Computed values

Within r2SCAN, Ag3MnSc3Se8 [R-3m, rhombohedral] is found to have an atomic volume of 23 Å³/atom.
UIr [Cmcm] was studied in r2SCAN, where its electron occupation of the 6d subshell per uranium atom equals 2.7, its normalized first moment of the occupied U 6d projected density of states about EF equals -3.07 eV, its electron occupation of the 5f subshell per uranium atom equals 2.9, its normalized first moment of the occupied U 5f projected density of states about EF equals -1.00 eV, its electron occupation of the 5d subshell per iridium atom equals 7.7 and its normalized first moment of the occupied Ir 5d projected density of states about EF equals -3.26 eV.
Within r2SCAN, Y8CuSe4S3 [R-3m, rhombohedral] is found to have an interband ε2 at 0.5 eV of 43, an interband ε2 at 0.75 eV of 40, an interband ε2 at 1 eV of 27, an interband ε2 at 1.25 eV of 16, an interband ε2 at 1.5 eV of 10 and an interband ε2 at 2 eV of 6.0.
Within r2SCAN, Sc3RhPt3 [R-3] is found to have a Sc 3d partial density of states at the Fermi level per eV per Sc atom of 0.46, a Rh 4d partial density of states at the Fermi level per eV per Rh atom of 0.40 and a Pt 5d partial density of states at the Fermi level per eV per Pt atom of 0.16.
Ta2NbSe6 [C2/m] was studied in r2SCAN+rVV10, where its reflectance at 450 nm equals 23 %, its reflectance at 550 nm equals 43 %, its reflectance at 633 nm equals 45 % and its reflectance at 650 nm equals 45 %.
Within r2SCAN, YScPdPt [F-43m, cubic] is found to have an E_form of -1.1 eV/atom.
Ba2AtBrF2 [P4mm, tetragonal] was studied in HSE06, where its computed VBM–CBM gap equals 5.0 eV.
Within r2SCAN shifted to the HSE06 gap, La2AgPtO6 [C2/m, monoclinic] is found to have a refractive index (589 nm, 27° from c) of 2.22, a n (λ = 589 nm, E at 11° to b) of 2.69 and a refractive index n at 55° from [100] (λ = 589 nm) of 2.68.